{"compound": "Ti5Si3", "space_group": "P63/mcm", "system": "decohesion between adjacent (0001) planes, Mn5Si3-type structure, cut between atomic planes 1.28 Å apart, with Ti outermost on one side and Ti and Si on the other", "method": "r²SCAN", "remark": "not checked against measurements; r2SCAN probably overstates the clean faces' magnetism", "relaxed work of separation W_sep in the 1×1 surface cell (both surfaces combined) [J/m²]": 4.03, "unrelaxed cleavage energy (total for both faces) [J/m²]": 4.28, "maximum traction under rigid separation [GPa]": 27.0, "opening displacement at peak traction [Å]": 0.65, "ideal work of separation per severed bond (no relaxation) [eV]": 0.56}
{"compound": "BaSnO3", "space_group": "Pm-3m", "system": "cleavage on the (110) plane, cubic perovskite structure, with a stepped cut in a cell of 5.84 × 8.27 Å", "method": "r2SCAN+rVV10 on r2SCAN geometries", "remark": "not checked against measurements; may depend on the slab's thickness", "relaxed cleavage energy (sum over both faces, most stable structure found in r2SCAN) [J/m²]": 3.27}
{"compound": "PbTe", "space_group": "Fm-3m", "system": "decohesion between adjacent (111) planes, stepped fracture surface, lateral cell size 4.62 Å by 8.00 Å", "method": "PBEsol on rescaled r2SCAN geometries", "remark": "not checked against measurements; may be of another magnetic state; may depend on the slab's thickness", "relaxed cleavage energy (sum over both faces, most stable structure found in r2SCAN) [J/m²]": 0.782}
{"compound": "P", "space_group": "Cmce", "system": "decohesion between adjacent (001) planes, black-phosphorus-type structure, axes a < c < b, with a stepped cut in a cell of 3.30 × 10.68 Å", "method": "rev-vdW-DF2 on rescaled r2SCAN+rVV10 geometries", "remark": "not checked against measurements; may be of another magnetic state", "relaxed work of separation (both faces together, for the lowest structure found in r2SCAN+rVV10) [J/m²]": 0.872}
{"compound": "Cu", "space_group": "Fm-3m", "system": "cleavage through a sheet of As on Cu sites in the (100) plane, 3.92 As per nm² or 1 per 4 primitive cells of the plane, neutral cell, cut between atomic planes 1.79 Å apart", "method": "r²SCAN", "remark": "not checked against measurements", "ideal work of separation to form two relaxed surfaces [J/m²]": 2.71}
{"compound": "BP", "space_group": "F-43m", "system": "decohesion between adjacent (100) planes, cleaved across a 1.13 Å interlayer gap, one face P-terminated and the other B-terminated, surface reconstruction in a 3.21 Å × 6.41 Å supercell", "method": "r2SCAN+rVV10 on r2SCAN geometries", "remark": "not checked against measurements; may depend on the slab's thickness", "relaxed cleavage energy (sum over both faces, most stable structure found in r2SCAN) [J/m²]": 5.27}
{"compound": "Rh", "space_group": "Fm-3m", "system": "cleavage fracture along a (111) sheet of H_i defects, Γ_H = 5.33 nm⁻² (1 per 3 primitive 2D cells), cell charge q = 0, cleaved between atomic planes spaced by 2.19 Å", "method": "r²SCAN", "remark": "not checked against measurements; r2SCAN probably overstates the clean faces' magnetism", "ideal work of separation to form two relaxed surfaces [J/m²]": 3.83}
{"compound": "MgAl2O4", "space_group": "Fd-3m", "system": "cleavage on the (111) plane, spinel structure, a corrugated cut whose sides interlock by 0.65 Å, with Mg outermost on one side and O on the other", "method": "r²SCAN", "remark": "not checked against measurements; may depend on the slab's thickness", "relaxed work of separation W_sep in the 1×1 surface cell (both surfaces combined) [J/m²]": 5.59}